First-principles data

Ta3C2Si (P63/mmc, no. 194), B_{C}, 25% B | rSCAN | DOS within ~0.4 eV of EF 0.359 states/eV per atom
TiTaC2 (R-3m, no. 166), Zr_{Ta}, 1 in 8 | r²SCAN | DOS within ~0.4 eV of EF 0.260 states/eV per atom
Mo3Ir (Pm-3n, no. 223), Pt_{Ir}, 12.5% Pt | r²SCAN | DOS within ~0.4 eV of EF 1.052 states/eV per atom
TiMoAl10 (R-3, no. 148), Ge_{Al} (next to 9 Al and 3 Ti), 1 in 40 | r²SCAN | DOS within ~0.4 eV of EF 0.354 states/eV per atom